Computed values

Calculations on a loss peak (mostly the O-H stretch of OH bonded to Hf and Si) in the infrared difference spectrum (after less before, reacting groups only, field normal to the surface, 20 cm-1 line width) of the step Hf-O-H* + GaMe3 → Hf-O-GaMe2* + CH4 (earlier: HfCl4 binds at O-H and loses Cl as HCl, then H2O replaces the grafted group's Cl with OH, releasing HCl (three times)) on α-cristobalite SiO₂(101) surface with 4.9 single silanol groups per nm² (1.6 nm² cell) with r²SCAN+rVV10 (remark: such values missed their lab check in r2SCAN+rVV10; the product may have lower forms) yield a harmonic wavenumber of 3693 cm-1.

Calculations on a gain peak (mostly the antisymmetric deformation of CH3 bonded to Si; the 2nd highest in wavenumber of 3 such) in the infrared difference spectrum (after less before, reacting groups only, field normal to the surface, 20 cm-1 line width) of the step SiMe3Cl → SiMe3* + Cl* on bare α-Al2O3(0001) (1.4 nm² cell) with r²SCAN+rVV10 (remark: such values missed their lab check in r2SCAN+rVV10; other bonds also changed, which the equation doesn't show; the product may have lower forms) yield a harmonic wavenumber of 1452 cm-1.